r²SCAN run on ScHf3C2S2 in P3m1 finished: volume = 14.9 Å^3/atom
MS-PBEl run on cubic Zn4N in Pm-3m, No. 221 finished: E_f = 0.48 eV/atom
PET-OMat-S (machine-learned potential) run on hexagonal Al5ScZr12N6 in P-62m, No. 189 finished: elastic modulus C44 = 78.17 GPa, ν_VRH = 0.242, isotropic aggregate VP = 6.306 km/s, transverse elastic wave velocity in the polycrystal = 3.678 km/s, Debye temperature (elastic) = 473.9 K
MACE-MPA-0 (machine-learned potential) run on tetragonal Zn2RhY3 in P4/mmm, No. 123 finished: elastic modulus C44 = 33.31 GPa, ν_VRH = 0.297, isotropic aggregate VP = 4.221 km/s, transverse elastic wave velocity in the polycrystal = 2.270 km/s, Debye temperature (elastic) = 269.5 K
r²SCAN run on orthorhombic In3Sr7O2 in Cmmm, No. 65, -1% uniaxial strain along [100] finished: mean density of states in a window of roughly ±0.4 eV centred on EF = 0.394 states/eV per atom, elastic strain energy = 0.598 meV/atom, uniaxial normal stress (compression negative) = -0.564 GPa
PET-OMat-S (machine-learned potential) run on tetragonal CdZnCu2Mg4Ba2 in P4mm, No. 99 finished: bulk elastic modulus = 33 GPa
DD-RSH-CAM run on orthorhombic AlInSe3 in Cmc21, No. 36 finished: calculated Eg^dir = 2.550 eV
GGA-PBEsol run on orthorhombic YBO2Se in Cmc21, No. 36, +1.2% uniaxial strain along [010] finished: elastic strain energy = 0.439 meV/atom, uniaxial normal stress (compression negative) = 0.747 GPa
r²SCAN run on trigonal Mg2HgS2Te in P3m1, No. 156 finished: a = 4.236 Å, c = 20.76 Å, volumetric mass density = 4.541 g/cc, average nearest-neighbour interatomic distance = 2.530 Å, distance from tellurium to the closest atom in its first coordination shell = 2.709 Å, distance from tellurium to the furthest atom in its first coordination sphere = 2.844 Å
vdW-DF3-opt1 run on tetragonal PdTa in P4/nmm, No. 129 finished: bulk elastic modulus = 223 GPa
HLE17 run on MnGeO3 in C2/c, spins ferromagnetic finished: magnetic moment per atom = 1.00 Bohr magnetons per atom
r²SCAN run on tetragonal ordered Hg0.6Zn0.4S in I-4m2, No. 119 finished: electron band mass = 0.08 m_0